{"formula": "second transition state in the aqueous cleavage of the Si-Si bond of SiHF-Si on an edge of a ten-atom cage cut from silicon and capped with H, as on a (100) face (a cluster model of silicon) by acid hydrolysis with H3O⁺", "case": "3 further explicit waters, etchant at 1 mol/L, associative path; at this point: Si-Si breaks and 2 H transfers", "xc": "B3LYP-D4/C-PCM", "Si-Si distance (bond to the leaving group) [Å]": 3.481, "magnitude of the imaginary frequency [cm-1]": 51}
{"formula": "second saddle point on the aqueous F⁻ cleavage path of the Si-Si bond of Si(SiH3)(OH)2-SiH3 (cluster model of silicon)", "case": "no further explicit waters, etchant at 1 mol/L, associative path; at this point: Si-Si breaks", "xc": "B3LYP-D4/C-PCM", "Si-Si distance (bond to the leaving group) [Å]": 3.594, "magnitude of the imaginary frequency [cm-1]": 51}
{"formula": "the first transition state in the aqueous cleavage of the Si-Si bond of SiHF2-SiH3 (a cluster model of silicon) by water (helped by H3PO4)", "case": "3 further explicit waters, etchant at 1 mol/L, associative path; at this point: Si-O forms and H transfer", "xc": "B3LYP-D4/C-PCM", "Si-Si distance (bond to the leaving group) [Å]": 2.352, "magnitude of the imaginary frequency [cm-1]": 596, "Si-O distance (forming bond) [Å]": 1.963, "angle between the forming bond and the bond to the leaving group [degrees]": 90}
{"formula": "intermediate of Si-Si bond oxidation by HO2⁻ in water, computed on the SiF3-SiH(SiH3)2 cluster model of silicon", "case": "3 further explicit waters, etchant at 1 mol/L, multistep oxidation; at this point: adduct", "xc": "B3LYP-D4/C-PCM", "Si-Si distance (bond to the leaving group) [Å]": 2.360, "Si-O distance (new bond) [Å]": 1.770, "angle between the new bond and the bond to the leaving group [degrees]": 86}